First-principles data

[PBEsol] HfO₂ with the monoclinic P21/c structure and 6.25% cationic substitution by Sn, epitaxial constraint: polar phase (001), biaxial strain 0%, orientation of lowest energy for this phase, 1 SQS, Hf₃₀Sn₂O₆₄ (remark: not checked against measurements): mean static k value at fixed strain = 18.1, static εzz at fixed strain, z along the film normal, the long axis along z and the twofold axis normal to z = 15.2, ε∞ (mean) = 4.99, smallest principal value of εr^S (static) = 14.9, intermediate principal component of the static permittivity tensor (clamped) = 19.4, greatest principal value of the static relative permittivity tensor at zero strain change = 20.2
[PBEsol] monoclinic (P21/c) ZrO2 with Zn on 6.25% of the cation sites and Mo on 6.25% of the cation sites, stress-free, one quasi-random Zr28Zn2Mo2O64 cell: mean static k value at fixed strain = 23.0, smallest principal value of εr^S (static) = 18.6, intermediate principal component of the static permittivity tensor (clamped) = 24.4, greatest principal value of the static relative permittivity tensor at zero strain change = 26.0
[LDA] Zn-doped monoclinic Hf₀.₅Zr₀.₅O₂ (P21/c) with Zn on 3.12% of cation sites and charge-compensating vacancies on 1.56% of O sites, epitaxial constraint: polar phase (111), biaxial strain +2%, orientation of lowest energy for this phase, 1 SQS, Zr₁₆Hf₁₅ZnO₆₃ (remark: not checked against measurements): mean static k value at fixed strain = 19.7, static permittivity normal to the film at fixed strain, with its long axis at about 55° to the film's normal, its twofold axis at about 55° to the film's normal and the normal within its obtuse angle = 20.6, ε∞ (mean) = 5.27, smallest principal value of εr^S (static) = 17.0, intermediate principal component of the static permittivity tensor (clamped) = 20.5, greatest principal value of the static relative permittivity tensor at zero strain change = 21.5
[LDA] monoclinic (P21/c) Hf0.5Zr0.5O2 with C on 3.12% of the anion sites and compensating vacancies on 3.12% of the O sites, stress-free, one quasi-random Hf16Zr16C2O60 cell: mean static k value at fixed strain = 18.4, smallest principal value of εr^S (static) = 16.0, intermediate principal component of the static permittivity tensor (clamped) = 19.3, greatest principal value of the static relative permittivity tensor at zero strain change = 20.0
[LDA] anatase TiO₂ supercell of 16 formula units with 1 Be and 2 Sb substituting for Ti, lowest-energy arrangement identified, zero stress, space group P1, ideal anatase setting with a ≤ b, monodomain, clamped (constant-strain) response at 0 K (remark: the same calculation in r2SCAN+rVV10 missed its lab check; the cell is polar, so this may be a frozen ferroelectric's response): average static permittivity ⟨εs⟩ = 33.9, total (electronic + ionic) dielectric constant along a = 43.9, static dielectric constant along b = 36.3, zero-frequency relative permittivity for E ∥ c = 21.6
[PBEsol] polar orthorhombic (Pca21) HfO₂ with Y on 9.38% of the cation sites and V on 9.38% of the cation sites, cell and ions relaxed to zero stress, single Hf₂₆Y₃V₃O₆₄ SQS cell (remark: the cell is held, and may deform if free; linear only in small fields; functionals disagree widely): mean static k value at fixed strain = 116.1, static dielectric constant along the long a axis at fixed strain = 98.3, ε22(0), electronic plus ionic, at fixed strain = 111.3, static dielectric constant along the polar c axis at fixed strain = 138.8
[PBEsol] perovskite cell of 8 BaZrO₃ units with co-substitution of 1 Ba by Na and 1 O by F, energetically lowest arrangement found, zero-stress geometry, Amm2, pseudocubic a ≤ b ≤ c, monodomain at 0 K, strain-clamped (remark: the same calculation in r2SCAN+rVV10 missed its lab check; a very soft mode makes the permittivity uncertain along one axis; the cell is polar, so this may be a frozen ferroelectric's response; its symmetry isn't settled): average static permittivity ⟨εs⟩ = 105, total (electronic + ionic) dielectric constant along a = 128, static dielectric constant along b = 128, zero-frequency relative permittivity for E ∥ c = 58.6
[PBEsol] monoclinic (P21/c) ZrO2 with Sc on 12.5% of the cation sites and compensating vacancies on 3.12% of the O sites, clamped to the polar phase's (001) plane at -2% biaxial strain, in its own lowest orientation, one quasi-random Zr28Sc4O62 cell (remark: not checked against measurements): mean static k value at fixed strain = 18.8, static εzz at fixed strain, z along the film normal, the long axis along z and the twofold axis normal to z = 16.7, ε∞ (mean) = 5.21, smallest principal value of εr^S (static) = 16.4, intermediate principal component of the static permittivity tensor (clamped) = 19.7, greatest principal value of the static relative permittivity tensor at zero strain change = 20.3
[PBEsol] tetragonal P42/nmc ZrO₂ co-doped with Sc on 6.25% of cation sites and H on 3.12% of anion sites, cell and ions relaxed to zero stress, single Zr₃₀Sc₂O₆₂H₂ SQS cell (remark: the same calculation in r2SCAN+rVV10 missed its lab check): mean static k value at fixed strain = 48.1, smallest principal value of εr^S (static) = 20.3, intermediate principal component of the static permittivity tensor (clamped) = 61.0, greatest principal value of the static relative permittivity tensor at zero strain change = 63.0
[LDA] Ti-alloyed polar Pca2₁ Hf₀.₇₅Zr₀.₂₅O₂ with Ti on 6.25% of cation sites, cell and ions relaxed to zero stress, single Hf₂₃Zr₇Ti₂O₆₄ SQS cell: mean static k value at fixed strain = 23.6, static dielectric constant along the long a axis at fixed strain = 21.0, ε22(0), electronic plus ionic, at fixed strain = 26.5, static dielectric constant along the polar c axis at fixed strain = 23.4
[LDA] Sr-doped monoclinic Hf₀.₅Zr₀.₅O₂ (P21/c) with Sr on 6.25% of cation sites and charge-compensating vacancies on 3.12% of O sites, epitaxial constraint: polar phase (001), biaxial strain +2%, orientation of lowest energy for this phase, 1 SQS, Hf₁₅Zr₁₅Sr₂O₆₂ (remark: not checked against measurements): mean static k value at fixed strain = 18.3, strain-clamped static permittivity along the film normal, with both the long axis and the twofold axis in the plane of the film = 20.5, ε∞ (mean) = 4.99, smallest principal value of εr^S (static) = 15.6, intermediate principal component of the static permittivity tensor (clamped) = 18.7, greatest principal value of the static relative permittivity tensor at zero strain change = 20.5
[PBEsol] polar orthorhombic (Pca21) Hf0.5Zr0.5O2 with Al on 6.25% of the cation sites and F on 3.12% of the anion sites, stress-free, one quasi-random Hf15Zr15Al2O62F2 cell: mean static k value at fixed strain = 23.9, static dielectric constant along the long a axis at fixed strain = 20.2, ε22(0), electronic plus ionic, at fixed strain = 25.9, static dielectric constant along the polar c axis at fixed strain = 25.5
[r²SCAN+rVV10] Ho-substituted polar orthorhombic ZrO₂ with Ho on 18.8% of cation sites and 4.69% of the O sites vacant to compensate it, cell and ions relaxed to zero stress, single Zr₂₆Ho₆O₆₁ SQS cell (remark: the polar phase is strongly distorted; a more distorted form of the stress-free polar phase is lower): mean static k value at fixed strain = 29.0, static dielectric constant along the long a axis at fixed strain = 22.7, ε22(0), electronic plus ionic, at fixed strain = 26.5, static dielectric constant along the polar c axis at fixed strain = 37.9
[r²SCAN+rVV10] polar orthorhombic (Pca21) Hf0.5Zr0.5O2 with Mg on 6.25% of the cation sites and Nb on 12.5% of the cation sites, stress-free, one quasi-random Hf13Zr13Nb4Mg2O64 cell: mean static k value at fixed strain = 24.9, static dielectric constant along the long a axis at fixed strain = 21.7, ε22(0), electronic plus ionic, at fixed strain = 26.6, static dielectric constant along the polar c axis at fixed strain = 26.3
[PBEsol] Ca-doped t-HfO₂ (P42/nmc) with 3.12% cation substitution, 1.56% charge-compensating and 3.12% uncompensated O vacancies per O site, cell and ions relaxed to zero stress, single Hf₃₁CaO₆₁ SQS cell (remark: the same calculation in r2SCAN+rVV10 missed its lab check; the tetragonal cell is distorted, and is tetragonal only on average): mean static k value at fixed strain = 37.6, smallest principal value of εr^S (static) = 21.0, intermediate principal component of the static permittivity tensor (clamped) = 39.3, greatest principal value of the static relative permittivity tensor at zero strain change = 52.7
[HSE06] monoclinic (P21/c) Hf0.5Zr0.5O2 with Tb on 18.8% of the cation sites and compensating vacancies on 4.69% of the O sites, stress-free, one quasi-random Hf13Zr13Tb6O61 cell: mean static k value at fixed strain = 17.7, smallest principal value of εr^S (static) = 15.7, intermediate principal component of the static permittivity tensor (clamped) = 18.2, greatest principal value of the static relative permittivity tensor at zero strain change = 19.1
[r²SCAN+rVV10 with PBEsol's Born charges and ε∞] rutile TiO2 with 3 V for Ti and 1 Li for Ti in 16 formula units, lowest arrangement found, stress-free, space group P1, the ideal rutile cell's axes a ≤ b, single domain at 0 K and fixed strain (remark: this method missed its lab check; functionals disagree on whether it's polar; the cell is polar, so this may be a frozen ferroelectric's response; undoped rutile TiO2 comes out much too soft): average static permittivity ⟨εs⟩ = 329, total (electronic + ionic) dielectric constant along a = 389, static dielectric constant along b = 416, zero-frequency relative permittivity for E ∥ c = 182